{"formula": "reaction cyclo[C(CH(CH3)2)CHCH2C(CH3)CHCH]* → cymene* + H* on Ru(10-11)", "case": "cymene: p-cymene", "xc": "rev-vdW-DF2", "remark": "the saddle is mainly another motion than the bond's breaking", "C–H distance in the transition state, breaking bond [angstrom]": 1.12, "imaginary frequency of the transition state (magnitude, rigid slab) [cm^-1]": 152, "net Bader charge on the adsorbate in the activated complex [e]": -0.36, "ZPVE correction to the forward barrier height [eV]": -0.01}